Calculated properties

## Mg4ZnO5 (Immm), (010) surface, 4.2 Å film
PBEsol results
ionization potential: 5.05 eV

## BaCaF4 (R-3m), (11-20) surface, 4.2 Å film
PBE results
ionization potential: 6.84 eV

## monoclinic HfMoN2O2 (#12), (110) surface, thickness t = 7.5 Å
HSE06@PBE results
ionization potential: 7.41 eV

## trigonal InGaNAs (#156), (11-20) surface, thickness t = 5.6 Å
PBEsol results
ionization potential: 4.78 eV

## GaS, neutral V_S center in a sheet, 36-atom simulation cell
PBE+D3 results
ionization potential: 5.82 eV

## Ga2Al3P5 (Cm), (010) surface, 5.8 Å film
r2SCAN results
ionization potential: 5.76 eV

## tetragonal ordered Sc0.5Al0.5N (#123), (110) surface, thickness t = 10.7 Å
PBEsol results
ionization potential: 3.68 eV

## monoclinic HfSiO4 (#14), (001) surface, thickness t = 5.0 Å
PBEsol results
ionization potential: 6.13 eV

## B8 MgTe, (10-10) surface, thickness t = 7.2 Å
r2SCAN results
ionization potential: 5.90 eV

## orthorhombic ordered Sn0.5Ge0.5N (#46), (010) surface, thickness t = 3.9 Å
HSE06 results
ionization potential: 5.44 eV

## monoclinic Ge2SiN4 (#11), (010) surface, thickness t = 6.1 Å
PBEsol results
ionization potential: 6.08 eV

## orthorhombic Ti2N2O (#36), (110) surface, thickness t = 5.1 Å
PBE results
ionization potential: 4.81 eV

## rhombohedral Sb2S3 (#166), isolated sheet, 1L nanosheet
r2SCAN+D3(BJ) results
ionization potential: 5.95 eV

## rutile SnO2, (100) surface, thickness t = 9.5 Å
r2SCAN results
ionization potential: 8.47 eV
expt.: SnO2 (P42/mnm): ionisation energy = 7.9 eV

## β-Ge3N4 (P63/m), (0001) surface, 4.6 Å film
PBE0@PBE results
ionization potential: 7.28 eV

## orthorhombic InI (#63), (001) surface, thickness t = 11.7 Å
PBE results
ionization potential: 5.26 eV